{"formula": "β-Si₃N₄", "case": "O_N–Al_Si, N site in a shell of 3 Si, mean radius 1.73 Å, charge states 0 and -1 with net moments of 0 μB and 1 μB respectively", "xc": "HISS", "remark": "one charge is never the lowest (negative U); one vibration describes it poorly; from an extrapolated curve; such barriers missed their lab check, and real ones can be far lower", "Eb,n (classical, CC diagram, q = 0 before capture) [eV]": 0.77, "Marcus barrier height for electron trapping at the defect with charge 0 [eV]": 0.43, "Marcus barrier for hole capture in charge state -1 [eV]": 0.70}
{"formula": "reduced-density amorphous InGaZnO₄ (ρ = 5.53 g cm⁻³)", "case": "O atom (neighbours Ga at 1.86 Å (which has 4 O), Zn at 1.86 Å (4 O), Ga at 1.90 Å (4 O)), quenched, defect-free, sample ID 6, 1 eV broadening applied, energy calibrant: measured ZnO peak", "xc": "r2SCAN with a full core hole", "remark": "such values missed their lab check; a learned potential made the glass", "oxygen K-edge XAS onset (0.25 Mb cross-section threshold) [eV]": 532.36, "O K-edge XAS centroid (528–548 eV) [eV]": 538.77, "O K-edge NEXAFS peak position (1st of 4) [eV]": 534.3, "photon energy of O K-edge absorption peak 2 of 4 [eV]": 537.3, "energy of the 3rd of 4 peaks in the O K-edge XAS spectrum [eV]": 543.8, "O K-edge NEXAFS peak position (4th of 4) [eV]": 547.3}
{"formula": "alpha-quartz SiO2", "sg": "P3221", "case": "F on O's site next to Mg on Si's site, net spin 1 μB at charge +2 and 0 μB at charge +1", "xc": "DD-r2SCAN", "remark": "it has rearranged away from the named sites; such values missed their lab check", "vertical luminescence energy for conduction-band electron capture, initial defect charge +2 [eV]": 6.53, "vertical photoionization energy for electron emission from charge state +1 [eV]": 9.95, "vertical emission energy for recombination of a valence band hole with the defect in charge state +1 [eV]": 0.63, "optical ionization energy (vertical) for hole detrapping from charge +2 [eV]": 4.05}
{"formula": "bare Cu(100)", "case": "band of the symmetric C-H stretch of CH3 bonded to N (2 modes per cell) at the reacting site after the step SiMe3(NMe2) → SiMe3* + NMe2*, 1.0 nm² cell", "xc": "r2SCAN+rVV10", "remark": "the product may have lower forms", "mean length of the bonds involved in the stretch [Å]": 1.102, "bond-parallel Cartesian force constant k∥ between the two bonded atoms [eV/Å²]": 26.5}
{"formula": "MgO with a hydroxylated (111) face carrying bridging OH at an areal density of 13.1 nm⁻²", "case": "Mg atom (in C5H5MgO3; bonded to C, and to 3 O of the surface) of the adsorbed product of the step O-Mg(C5H5)* + O3 → O-Mg(C5H5O3)* (earlier: MgCp2 binds at O-H and loses Cp as CpH), adsorbed at an areal density of 1.09/nm²", "xc": "HSE06 ΔSCF on r2SCAN+rVV10 geometries", "remark": "its lab check passed, but had no case like this; the product may have lower forms", "EB(Mg 2p3/2) − EB(substrate Mg 2p3/2) [eV]": 0.66}
{"formula": "monoclinic ZrO2", "sg": "P21/c", "case": "Ge on Zr's site next to Si on Zr's site, in its lowest form at each charge", "xc": "hybrid DFT (HSE06)", "remark": "not checked against measurements", "hydrostatic strain-induced shift in formation energy for charge state q = -2 at ΔV/V = -1.5%, with EF at the valence band maximum [meV]": 271, "hydrostatic strain-induced shift in formation energy for charge state q = -2 at ΔV/V = +1.5%, with EF at the valence band maximum [meV]": -227, "change in defect formation energy at -2% biaxial strain in the (001) plane for charge state -2, with the Fermi level at the VBM [meV]": 105, "change in defect formation energy at +2% biaxial strain in the (001) plane for charge state -2, with the Fermi level at the VBM [meV]": -265, "formation energy change ΔE_form at the VBM for defect charge -2 (uniaxial stress ∥ [100], -1% strain) [meV]": 126, "formation energy change ΔE_form at the VBM for defect charge -2 (uniaxial stress ∥ [100], +1% strain) [meV]": -122}
{"formula": "adlayer of cod on Al/Cu-terminated θ-CuAl2(101)", "case": "1.41 nm² cell, cod: 1,5-cyclooctadiene", "xc": "rev-vdW-DF2", "remark": "not checked against measurements; at best metastable in rev-vdW-DF2; a forced packing, past saturation", "mean energy of adsorption per adsorbed species at 4.3 nm⁻² (more negative = stronger binding, zero = unbound) [eV]": 0.12}
{"formula": "vapor-phase conversion of ZrHF₃ and AlH₃ into ZrH₂F₂ and AlH₂F by exchange of ligands", "xc": "PBE0-D3(BJ)//ωB97X-D3(BJ)", "remark": "not checked against measurements", "ΔH_rxn at 298 K [kJ/mol]": 47.1}
{"formula": "HfZrO4", "sg": "Pc", "case": "Ti on Hf's site, net spin 2 μB at charge +2 and 1 μB at charge +1", "xc": "HISS", "remark": "the same atoms are lower as another defect; such values missed their lab check", "luminescence band width at 0 K for capture of an electron by the defect with charge +2 [eV]": 0.58}
{"formula": "hexagonal Ti₃SiC₂", "sg": "P6₃/mmc, hexagonal", "case": "vacancy-mediated Ag diffusion, substitutional on the Si site, paired with V_Si", "xc": "RPBE on r2SCAN geometries", "remark": "the same calculation in r2SCAN missed its lab check", "extrinsic diffusion activation energy (fixed vacancy concentration) [eV]": 0.71}
{"formula": "Zn_6 on Mo(110)-(2×1)-O (0.5 ML, threefold hollow sites)", "case": "most favorable lying-down configuration", "xc": "r2SCAN+rVV10", "remark": "the flat form isn't level", "r_min(Zn-Zn) within the cluster [Å]": 2.51, "closest contact with a surface O atom [Å]": 2.15, "Σq_Bader over the cluster atoms [e]": 0.89, "ms of the cluster (Hirshfeld, net) [μB]": 0.0, "cluster adhesion energy referenced to the unrelaxed gas-phase cluster in its supported shape (positive means bound) [eV]": 7.26}
{"formula": "hydroxylated α-Al2O3(0001), with 5.1 terminal OH and 5.1 bridging OH per nm²", "case": "surface Al atom (bonded to 3 O, and to Cl of the adsorbate; 1.7 Å below the adsorbate-free surface's top heavy atom) beside reacted SiH2Cl2 (split into ClH3OSi (with OH from the slab, with no bond to the surface) and Cl (on Al)), coverage 0.73 per nm²", "xc": "r2SCAN ΔSCF on r2SCAN+rVV10 geometries", "remark": "its lab check passed, but had no case like this; its calibration, in a metal, may not carry over; other products may be lower", "Al 2p3/2 core ionization energy (relative to the vacuum level of the surface with no adsorbate, calibrated using one experimental peak) [eV]": 79.86}